Calculated properties

clean platinum (111) surface, ordered monolayer of the thiol C6H5F9S (R-SH → RS* + ½ H2, R = 1H,1H,2H,2H-perfluorohexyl), coverage 2.5 molecules nm⁻², 1 per surface cell; optB88-vdW on rev-vdW-DF2 geometries (remark: not checked against measurements; noisy by about 0.05 eV); work function Φ of the uncoated substrate 6.00 eV
pristine NiAl(110), ordered monolayer of the phosphonic acid C18H39O3P (R-PO(OH)2 → RPO3* + H2, R = octadecyl), coverage 3.46 molecules nm⁻², 2 per surface cell; optB88-vdW on rev-vdW-DF2 geometries (remark: not checked against measurements; noisy by about 0.05 eV); work function Φ of the uncoated substrate 4.89 eV
bare CoSi2(111), ending in a Si-Co-Si trilayer, ordered monolayer of the amine C12H27N (R-NH2 → RNH2*, R = dodecyl), 4.1 molecules per nm², 2 per cell; optB88-vdW on rev-vdW-DF2 geometries (remark: not checked against measurements; noisy by about 0.05 eV); work function Φ of the uncoated substrate 5.32 eV
bare Pd(111), ordered monolayer of the thiol C8H18S (R-SH → RS* + ½ H2, R = octyl), 5.09 molecules per nm², 1 per cell; optB88-vdW on rev-vdW-DF2 geometries (remark: not checked against measurements; r2SCAN+rVV10's magnetism here may be an artefact; noisy by about 0.05 eV); work function Φ of the uncoated substrate 5.59 eV